Q: What does r2SCAN+rVV10 shifted to the HSE06 gap give for BaAs3 (space group P2_1/c)?
A: The calculated absorption threshold measured from the band-gap energy is 0.25 eV, the photon energy at which the direct absorption coefficient reaches 10 μm⁻¹ is 1.99 eV, the linear absorption coefficient (direct transitions, 589 nm) is 18 per μm and the η_max of an ideal 0.5 μm thick solar cell (direct transitions only) is 22.4 %.

Q: What does r2SCAN+rVV10 give for AgAs2Br (space group P3m1)?
A: The conduction-band density-of-states effective mass is 0.92 m₀, the effective DOS Nc (T = 300 K) is 2.2e+19 cm⁻³, the energy distance from the lowest conduction band to the next is 1.69 eV, the effective mass of a hole (m*h) is 0.53 m₀, the density-of-states mass md* for holes is 2.0 m₀ and the effective density of states in the valence band at 300 K is 7.1e+19 cm⁻³.

Task: estimate the DFT-r2SCAN result for Al2Cu3Ca (space group Cmcm).
Answer: σ_abs/V for a small spherical nanoparticle in water at λ = 400–700 nm 20 μm²/μm³ and σ_abs/V for a small spherical nanoparticle in water at λ = 700–1350 nm 5.0 μm²/μm³

Task: estimate the DFT-r2SCAN result for In4Sn3 (space group R-3m).
Answer: hyperbolic bandwidth 0.00 eV and average interband ε₂ between 800 and 2500 nm 73

Q: What does DFT-r2SCAN give for Ni2BaSb2 (space group C2/m)?
A: The ⟨q_Bader⟩(Ba) is 1.29 e, the ⟨q_Bader⟩(Ni) is -0.28 e and the ⟨q_Bader⟩(Sb) is -0.36 e.

Q: What does r2SCAN+rVV10 give for TiSiTe (space group P4/nmm)?
A: The occupation n_3d per Ti atom is 3.0, the mean energy of the filled titanium 3d states measured from the Fermi level is -2.07 eV, the occupation n_3p per Si atom is 2.9, the occupation n_5s per Te atom is 1.8, the mean energy of the filled tellurium 5s states measured from the Fermi level is -11.47 eV and the occupation n_5p per Te atom is 4.4.

Q: What does DFT-r2SCAN give for BaRhIn3 (space group Cmmm)?
A: The unscreened free-electron (Drude) plasma energy is 3.43 eV, the minimum Drude plasma frequency over polarization directions is 3.11 eV, the lowest plasmon excitation energy is 11.33 eV, the plasmonic figure of merit −ε′/ε″ at 633 nm is 0.17, the solar-weighted absorptance of an optically thick sample is 43 % and the T_vis of a 10 nm film is 32 %.

Q: What does DFT-r2SCAN give for SnGaBiO5 (space group C2/c)?
A: The occupation n_6s per Bi atom is 1.9, the Bi 6s-band center vs. VBM (occupied states) is -8.37 eV, the occupation n_6p per Bi atom is 1.2, the Bi 6p-band center vs. VBM (occupied states) is -3.46 eV, the occupation n_4s per Ga atom is 0.5 and the Ga 4s-band center vs. VBM (occupied states) is -5.61 eV.